Computed values

At the RPA (VASP) level, atomic oxygen on the Re monolayer supported on Pd(111) at a strain of +4% shows an adsorption energy E_ads of O at 1/4 monolayer of -4.09 eV and a differential O adsorption energy from 1/4 to 1/2 ML of -3.56 eV.